CoHf₂Se₆ (C2/m) by r2SCAN+rVV10 => calculated density 7.44 g/cc, energy above the convex hull of competing phases 42 meV/atom, cohesive energy of the solid 4.95 eV atom⁻¹
KGd₄H₃Br₈ (Pmm2) by r2SCAN meta-GGA (remark: the magnetic order is undecided) => magnetic moment per atom 0.00 Bohr magnetons per atom
chalcopyrite-type ZnGeP₂, (001) surface plane by r2SCAN meta-GGA => E_surf 1.00 J m-2
CaIrO3-type Al₂O₃ (Cmcm) by r2SCAN meta-GGA => calculated density 4.14 g/cc, energy above the convex hull of competing phases 294 meV/atom, cohesive energy of the solid 6.16 eV atom⁻¹ [lab value: Al2O3 (hexagonal close-packed oxygen (corundum), R-3c): density 3.96 g/cm³; Al2O3 (phase not stated): cohesive energy 3076 kJ/mol (298 K, standard enthalpy of atomisation)]
AlVBO₄ (P4₁22) by r2SCAN+U => shear modulus G 174 GPa, elastic modulus (E) 426 GPa
half-Heusler CoMnTe by r2SCAN meta-GGA => calculated density 8.03 g/cc, energy above the convex hull of competing phases 257 meV/atom, cohesive energy of the solid 3.56 eV atom⁻¹, DOS at the Fermi level 0.41 per eV per atom
TiTcO4 (C2/m) by r2SCAN+U => K0 219 GPa
InRhTiO₅ (Cc) by r2SCAN meta-GGA => computed lowest direct bandgap 1.76 eV